Simulation summary

| Compound | Space group | System | Functional | Remark | Result |
|---|---|---|---|---|---|
| Al2 As5 Ga2 In1 | R3m | (11-20)-oriented surface, thickness t = 4.1 Å | DFT-PBEsol | - | ionization energy 5.4 eV |
| purple plague (AuAl₂) | Fm-3m | (111)-oriented surface, thickness t = 3.5 Å | DFT-r2SCAN | - | mean distance to the nearest neighbour 2.510 Å; distance between the film's outermost nuclei 1.056 Å; shortest distance between two atoms 2.510 Å |
| O4 Si1 Sn1 | P2 | neutral Liᵢ, 36 atoms per supercell, pure elements as reference | DFT-PBEsol | - | formation energy -2.4 eV |
| Bi1 Fe1 V1 | F-43m | Ta(V), 1-in-8 replacement | DFT-PBEsol | - | lattice constant a 5.879 Å; mean distance from the doped site to its 4 nearest neighbours 2.562 Å; change in volume per atom 1.109 % |
| C1 Hf4 N2 | I4/mmm | S(N), 1-in-10 replacement | DFT (LDA) | - | substitution energy 1.9 eV |
| Si1 Sn1 | P3m1 | (11-20)-oriented surface, 8.5 Å slab, dangling bonds saturated with H | DFT-PBE | - | distance between the film's outermost nuclei other than H 6.990 Å; shortest distance between two atoms other than H 2.389 Å |
| Ag1 Cd1 Li2 | F-43m | (110)-oriented surface, thickness t = 11.4 Å | DFT-PBE | doubtful: it includes the strain energy of another functional's geometry | surface energy 0.7 J/m² |
| Al1 In1 N2 | R3m | (11-20)-oriented surface, thickness t = 9.9 Å | DFT-PBEsol | - | mean distance to the nearest neighbour 1.918 Å; distance between the film's outermost nuclei 8.705 Å; shortest distance between two atoms 1.809 Å |